MnP-type NiSi(001) slab, 8.5 Å slab by SevenNet-l3i5 (machine-learned potential) => surface energy 1.65 J/m2
ordered Mg0.25Zn0.375Cd0.375O (Pm) by GGA-PBEsol => hole mass (harmonic mean over directions) 0.384 m_e, energy of mixing from MgZn3O4 and MgCd3O4 in the Pm structure 15.99 meV/atom
Al3P2As(11-20) slab (P3m1), 7.8 Å slab by GGA-PBEsol => ionization energy 5.62 eV
HfSiTe4 (Cmc21), (110) surface, 7.6 Å film by HSE => calculated smallest direct gap 0.897 eV
orthorhombic PtSi(010) slab, 7.2 Å slab by GGA-PBE => work function 4.95 eV; vs measured: PtSi (Pnma): work function = 5.4 eV (300 K)
Sn4S7Se (Pm), P substituting for S (site 5 of 5), 7.14% P by PBE+D3 (remark: doubtful: the moment doesn't fit the electron count, so bands are partly filled on this k-mesh) => net spin moment of the cell 0.630 μB, largest spin moment on one atom 0.290 μB
HfSeS (Cm), sheet, thickness 1 layer by HSE06@PBE => calculated band gap 1.81 eV
Mo3NbS8 (P-6m2), neutral native S interstitial (S_i), calculated in a cell of 36 atoms by PBE+D3(BJ) => largest shift of a host atom 1.554 Å
Al2NiCo, (110) film, ~8 Å thick, outermost Al replaced by In by BLYP => density of states within about 0.2 eV of the Fermi level 0.588 states/eV per atom
FeAuTe2(10-10) slab (P-3m1), 3.6 Å slab by PW91 (remark: doubtful) => work function 4.38 eV
GaAlAs2 (P3m1), (11-20) surface, 6.0 Å film by PBE+D4 (remark: doubtful: it includes the strain energy of another functional's geometry) => surface energy 0.86 J/m2
ScAlN2 (C2/m), (010) surface, 7.6 Å film by PW91 (remark: doubtful: it includes the strain energy of another functional's geometry) => surface energy 2.68 J/m2
Si5C3Ge2 (Cm) by PET-MAD-S 1.6 (machine-learned potential) => energy of formation 0.17 eV/atom
ZnMg5O6 (C2/m), Cu substituting for Mg (Cu_Mg) (site 2 of 3), 10% Cu substitution by HSE (remark: doubtful) => calculated widest gap near the Fermi level 2.958 eV
InGaBAlP4 (Pm) by PET-MAD-S 1.6 (machine-learned potential) => energy of mixing from InGa2AlP4 and InB2AlP4 in the Amm2 structure 22.89 meV/atom
hexagonal diamond Sn(0001) slab (P63/mmc), 7.6 Å thick hydrogen-passivated film by rSCAN => electron affinity 4.36 eV
Sc3Sb5Te12, sheet by GGA-PBE => energy of formation -0.52 eV/atom
Bi2O2Se (I4/mmm), N substituting for O (N_O), 1-in-10 replacement by GGA-PBEsol (remark: doubtful) => net spin moment of the cell 0.981 μB
NiCoB(010) slab (Ima2), 7.5 Å slab by GGA-PBE => surface energy 2.71 J/m2
MoTa(100) slab (Cmmm), 11.2 Å slab by GGA-PBEsol => density of states within about 0.2 eV of the Fermi level 1.167 states/eV per atom
Pt3Se5S (R3), sheet, 2 layers thick by PBE+D3(BJ) => cleavage energy 0.69 J/m2
orthorhombic ZnSb (Pbca), (010) surface, 3.9 Å film by HSE06@PBE => ionization energy 4.89 eV
ordered In0.5Ga0.5P (Pmn21) by GGA-PBEsol => energy of formation -0.27 eV/atom
CrSi2 (I4/mmm), (110) surface, 4.3 Å film by GGA-PBE (remark: doubtful: it includes the strain energy of another functional's geometry) => surface energy 1.92 J/m2